compound	symmetry	case	functional	remark	result	expt.
Ta2Al intermetallic	P-62m	-	r2SCAN	-	crystal density 12.41 g/cc; ⟨dNN⟩ 2.873 Å; a-axis lattice constant 5.078 Å; lattice parameter c 4.659 Å; average distance from the Ta site to its 12 nearest neighbors 2.909 Å	Ta2Al (P42/mnm): density 12.774 g/cm³ (X-ray)
ordered WSe0.25Te1.75	Cm	under uniaxial strain of -0.8% in the [001] direction	r2SCAN+rVV10	-	lowest optical-branch frequency at the BZ center (negative for an imaginary mode) 21.26 cm^-1	-
scandium silver fluoride (ScAgF4)	P4/mmm	-	SevenNet-0 (machine-learned potential)	-	volume 13.2 Å^3/atom	-
K2CaCdBiSb	I212121	-	PET-MAD-S 1.6 (machine-learned potential)	-	formation energy -0.76 eV/atom	-
Cu2CdGeS3Se	Cm	-	LC-ωPBE	-	volume 20.0 Å^3/atom	-
Ta3Ru	Immm	-	r2SCAN	-	D(E) averaged from about 0.2 eV below to about 0.2 eV above EF 0.488 states/eV per atom; Fermi velocity averaged over the Fermi surface 5.342 10⁵ m/s; free-carrier plasma energy averaged over all directions 5.314 eV; direction-averaged ρλ 11.82 10⁻¹⁶ Ω m²	-
MgZn4Se2Te3	I-4m2	under uniaxial strain of +2.4% in the [001] direction	HSE06	-	a-axis lattice constant 4.234 Å; lattice parameter c 30.65 Å; crystal density 4.996 g/cc; ⟨dNN⟩ 2.595 Å; distance from magnesium to the closest atom in its first coordination shell 2.595 Å; first-shell Mg bond distance (max.) 2.595 Å	-
Ti4NO	P2/m	-	PBEsol	-	volume 12.0 Å^3/atom	-
BaCdCu	P-6m2	-	LDA	-	formation energy -0.10 eV/atom	-
Cr3Si-type V3Pt	-	[110] axis strained by +1.5%, remaining dimensions unchanged	r2SCAN	without LO-TO splitting	ω_max(Γ) 264 cm^-1	-
calcium hafnium fluoride (CaHfF6)	Fm-3m	-	HSE06	-	computed Eg^dir 9.497 eV	-
silver copper bromide (AgCu2Br4)	I-4	constrained to the AgCu2I4 lattice	PBEsol	-	D(E) averaged from about 0.2 eV below to about 0.2 eV above EF 1.128 states/eV per atom	-
CaZr2Ni2	I4/mmm	-	rev-vdW-DF2	-	formation energy -0.19 eV/atom	-
Ca6Pb2NF	Fm-3m	-	r2SCAN	-	volume 23.7 Å^3/atom	-
Ti2WAl5 intermetallic	Pmm2	-	HSE06	-	formation energy -0.30 eV/atom	-
V2BC	Amm2	-	PBEsol	-	D(E) averaged from about 0.2 eV below to about 0.2 eV above EF 0.500 states/eV per atom; Fermi velocity averaged over the Fermi surface 4.059 10⁵ m/s	-